CuMgP (P-62m, no. 189) by DFT (r2SCAN) -> shortest Cu–P bond length 2.41 Å, shortest Mg–P bond length 2.60 Å